Computed values

crystal  space group  expt.  functional  remark  result
Li2ThN2  P-3m1  -  G0W0 with the Bethe-Salpeter equation (from r²SCAN)  estimated for the indirect exciton, with the direct one at 3.46 eV  computed optical bandgap at the G0W0/BSE level 3.19 eV
CsF3  R-3m  -  G0W0 with the Bethe-Salpeter equation (from r²SCAN)  -  computed optical bandgap at the G0W0/BSE level 1.84 eV; lowest direct excitonic transition energy from G₀W₀ and the Bethe–Salpeter equation 1.90 eV; computed binding energy of the exciton associated with the optical gap 4.57 eV
CsAu(OH)2  P1  -  G0W0 with the Bethe-Salpeter equation (from r²SCAN)  estimated for the indirect exciton, with the direct one at 4.40 eV  computed optical bandgap at the G0W0/BSE level 4.13 eV
CMgN2  R-3m  -  G0W0 with the Bethe-Salpeter equation (from r²SCAN)  estimated for the indirect exciton, with the direct one at 6.15 eV  computed optical bandgap at the G0W0/BSE level 5.64 eV
MgSe4SiTl2  Cm  -  G0W0 with the Wannier-Mott model (from r²SCAN)  with the binding by the Wannier-Mott model  computed optical bandgap at the G0W0/BSE level 2.51 eV
MoO3  P63/m  MoO3 (α, orthorhombic, Pnma): optical gap = 3.1 eV (powder, 298 K, approximate, UV-Vis diffuse reflectance)  G0W0 with the Bethe-Salpeter equation (from r²SCAN)  estimated for the indirect exciton, with the direct one at 3.43 eV  computed optical bandgap at the G0W0/BSE level 3.29 eV
AlNaSSe  Pna21  -  G0W0 with the Wannier-Mott model (from r²SCAN)  estimated for the indirect exciton, with the direct one at 5.02 eV, and with the binding by the Wannier-Mott model  computed optical bandgap at the G0W0/BSE level 4.84 eV
CsNbO2F2  Amm2  -  G0W0 with the Bethe-Salpeter equation (from r²SCAN)  estimated for the indirect exciton, with the direct one at 4.20 eV  computed optical bandgap at the G0W0/BSE level 3.01 eV